Simulation summary

Within r2SCAN, Rb₃As₉P₂ in No. 60 is found to have an ε_∞ (r2SCAN) of 5.24.
Within r2SCAN, MoBSe₃ in No. 164 is found to have an ε_∞ (r2SCAN) of 10.72.
Rb₂CdSiTe₄ in No. 5 was studied in r2SCAN, where its ε_∞ (r2SCAN) equals 5.24.
Zn₂GeON₂ in No. 119 was studied in r2SCAN, where its ε_∞ (r2SCAN) equals 5.27.
Cs₅SnP₃ in No. 12 was studied in r2SCAN, where its ε_∞ (r2SCAN) equals 6.02.
Within r2SCAN, Hf₂ON₂ in No. 1 is found to have an ε_∞ (r2SCAN) of 6.48.
Zn₂AlAsSe₂ in No. 36 was studied in r2SCAN, where its ε_∞ (r2SCAN) equals 6.93.
Within r2SCAN, Si₂As₁₁ in No. 10 is found to have an ε_∞ (r2SCAN) of 13.30.
BeAlAsTe in No. 160 was studied in r2SCAN, where its ε_∞ (r2SCAN) equals 7.62.
KNaCu₆S₄ in No. 164 was studied in r2SCAN, where its ε_∞ (r2SCAN) equals 6.02.
BeCo₂O₄ in No. 186 was studied in r2SCAN, where its ε_∞ (r2SCAN) equals 7.16.
Be₇SiN₆ in No. 25 was studied in r2SCAN, where its ε_∞ (r2SCAN) equals 4.31.
Within r2SCAN, ScSbO₄ in No. 14 is found to have an ε_∞ (r2SCAN) of 4.17.
Within r2SCAN, K₆MgCl₈ in No. 139 is found to have an ε_∞ (r2SCAN) of 2.29.
Within r2SCAN, AgMg₂AlS₄ in No. 121 is found to have an ε_∞ (r2SCAN) of 4.44.
Within r2SCAN, ordered WTe₀.₅S₁.₅ in No. 6 is found to have an ε_∞ (r2SCAN) of 11.67.
Within r2SCAN, AgCuHgZnBr6 in C2 is found to have an ε_∞ (r2SCAN) of 4.97.
Within r2SCAN, CuBe2AlTe4 in I-42m is found to have an ε_∞ (r2SCAN) of 7.66.
CaMg3O4 in Pm-3m was studied in r2SCAN, where its ε_∞ (r2SCAN) equals 3.25.
Within r2SCAN, Mg₂ZnF₆ in No. 65 is found to have an ε_∞ (r2SCAN) of 2.10.
Within r2SCAN, BeAl2Se4 in I-42m is found to have an ε_∞ (r2SCAN) of 5.55.
Within r2SCAN, MgAl₂SiF₁₂ in No. 148 is found to have an ε_∞ (r2SCAN) of 1.95.
Within r2SCAN, CsRu(CN)₃ in No. 217 is found to have an ε_∞ (r2SCAN) of 3.92.
BiVO₄ in No. 160 was studied in r2SCAN, where its ε_∞ (r2SCAN) equals 4.66.